DFT results

Mn3Pb [#221] was studied in TM (remark: not the ground state), where its magnetic moment per atom equals 2.32 μB/atom.
Within r²SCAN, K2Ag2TiS4 [#5] is found to have a magnetic moment per atom of 0.02 μB/atom.
Within TASK, Fe2P2O7 [C2/m] (+1% uniaxial strain along [010], other dimensions held) is found to have a magnetic moment per atom of 0.73 μB/atom.
CrNiCo4Al2 [#166] was studied in LDA+SOC, where its magnetic moment per atom equals 0.60 μB/atom.